First-principles data

- Pt(001)/P4mm-PbTiO3(001)/Pt(001) junction in short circuit, 17 cation planes thick, ending in PbO, fcc Pt strained to fit the film, single domain, with Ba in place of all the outermost cations at its top interface: RPBE on r²SCAN+rVV10 geometries (remark: not checked against measurements; an interface reacted) energy of the up-polarized state relative to the down-polarized state 0.73 J/m2
- a shorted capacitor of tetragonal (P4mm) PbTiO3 (001) between TiN(001) electrodes, 16 cation planes thick, ending in TiO2 below and PbO above, rock-salt TiN strained to fit the film, abrupt single-domain model: PBEsol with a finer k-mesh on r²SCAN+rVV10 geometries (remark: not checked against measurements; the electrode is strained by up to 8.1%) energy of the up-polarized state relative to the down-polarized state 1.68 J/m2
- short-circuited Mo(110)/Hf0.5Zr0.5O2(001)/Mo(110) capacitor with a polar Pca2_1 film, 8 cation planes thick, ordered alloy, bcc Mo strained to fit the film, abrupt single-domain model, polarization counted from cubic fluorite, with Y in place of all the outermost cations and 1/2 O removed for each outermost cation at its top interface: PBEsol with a finer k-mesh on r²SCAN+rVV10 geometries (remark: not checked against measurements) energy of the up-polarized state relative to the down-polarized state -0.69 J/m2
- w-Al0.67Sc0.33N(0001) capacitor (Pt(111) electrodes, shorted, V = 0), 8 cation planes thick, ordered alloy with zigzag chains of the rarer cation, fcc Pt strained to fit the film, abrupt single-domain model, with Si in place of all the outermost cations at its top interface: PBEsol with a finer k-mesh on r²SCAN+rVV10 geometries (remark: not checked against measurements; an electrode reconstructed) energy of the up-polarized state relative to the down-polarized state 0.55 J/m2
- a shorted capacitor of polar (Pca21) Hf0.5Zr0.5O2 (001) between Ti-ended TiN(111) electrodes, 8 cation planes thick, ordered alloy, rock-salt TiN strained to fit the film, abrupt single-domain model, polarization counted from cubic fluorite, with Ti in place of all the outermost cations at its top interface: r²SCAN+rVV10 (remark: not checked against measurements) energy of the up-polarized state relative to the down-polarized state -0.30 J/m2, top-contact voltage for zero energy difference between opposite polarizations, to linear order 0.32 V
- a shorted capacitor of wurtzite Al0.67Sc0.33N (0001) between Ti-ended TiN(111) electrodes, 8 cation planes thick, ordered alloy with zigzag chains of the rarer cation, rock-salt TiN strained to fit the film, single domain, with 1/3 N added for each outermost cation at its top interface: PBEsol on r²SCAN+rVV10 geometries (remark: not checked against measurements; the electrode is strained by up to 5.6%; an interface reacted) energy of the up-polarized state relative to the down-polarized state -0.59 J/m2
- short-circuited Ru(0001)/Hf0.5Zr0.5O2(111)/Ru(0001) capacitor with a polar Pca2_1 film, 6 cation planes thick, ordered alloy, hcp Ru strained to fit the film, abrupt single-domain model, polarization counted from cubic fluorite, with 1/4 O removed for each outermost cation at its top interface: PBEsol with a finer k-mesh on r²SCAN+rVV10 geometries (remark: not checked against measurements) energy of the up-polarized state relative to the down-polarized state 0.10 J/m2
- w-Al0.67Sc0.33N(0001) capacitor (Al(111) electrodes, shorted, V = 0), 8 cation planes thick, ordered alloy with zigzag chains of the rarer cation, fcc Al strained to fit the film, abrupt single-domain model, with 1/3 N removed and 1/3 O added for each outermost cation at its top interface: PBEsol with a finer k-mesh on r²SCAN+rVV10 geometries (remark: not checked against measurements; an electrode reconstructed) energy of the up-polarized state relative to the down-polarized state 0.23 J/m2
- tetragonal (P4mm) PbTiO3(001) sandwiched between SrO-terminated SrRuO3(001) electrodes under short-circuit conditions, 17 cation planes thick, ending in TiO2, cubic perovskite SrRuO3 strained to fit the film, abrupt single-domain model, with Zr in place of all the outermost cations at its top interface: RPBE on r²SCAN+rVV10 geometries (remark: not checked against measurements) energy of the up-polarized state relative to the down-polarized state 0.39 J/m2